Simulation summary

Sb_N in alpha-gallium nitride (charge +2, spin 1, about C1 symmetry, nucleus: Ga with 3 N at 1.89 to 1.92 Å and 1 Sb at 2.47 Å, 2.47 Å from the atom with the most spin) was studied in PBEsol on HSE06 geometries (remark: the ground state is unsure; the isotropic part lacks core polarization), where its isotropic ⁶⁹Ga hyperfine coupling a equals -23.4 MHz and its axial ⁶⁹Ga hyperfine coupling b (A∥ = a + 2b) equals 10.4 MHz.